| formula | method | transition-state Ir–C bond length for the bond being broken [Å] | abs(ν$_{imag}$) at the TS, rigid slab [1/cm] | total net Bader charge of the adsorbed species in the TS geometry [e] | zero-point energy correction to the forward activation energy [eV] |
|---|---|---|---|---|---|
| reaction IrCp(CO)* → Ir(Cp)* + CO* on Ir(211) | rev-vdW-DF2 | 2.86 | 187 | -0.21 | -0.03 |